First-principles data

Compound  Space group  Case  Method  Remark  Result
Hg2Zn2S3Te  P3m1  (11-20) surface, 10.1 Å film  PBEsol  -  calculated electronic band gap 0.7 eV
Li2MgCoN2  R3m  -  r2SCAN+rVV10  not the ground state  magnetization M 0.5 Bohr magnetons per atom
Na5CuO2Te  P4/mmm  -  r2SCAN  -  lattice constant a 4.698 Å; lattice parameter c 8.322 Å
Pb4Cd2S3Se3  C2/m  -  r2SCAN  -  lattice constant a 7.285 Å; unit-cell edge length b 12.54 Å; lattice parameter c 7.285 Å; ρ 7.409 g/cc; nearest-neighbor distance averaged over all atoms 2.838 Å; interaxial angle β in the conventional cell 110.9 °
MgSbSe2I  C2/m  (100) surface, 19.8 Å film  LDA  -  IP 5.5 eV
PtNi2CuAl2  P4mm  (110) surface, 6.2 Å film  PBEsol  -  specific surface energy 1.7 J/m^2
K2Ag2TiS4  C222  -  r2SCAN  -  lattice constant a 5.942 Å; unit-cell edge length b 12.98 Å; lattice parameter c 5.910 Å
Pb3SSeTe  P3m1  As substituting for Se (site 2 of 2), 1 in 6  vdW-DF  doubtful  total spin moment per cell 0.000 μB; maximum atom-resolved spin moment 0.000 μB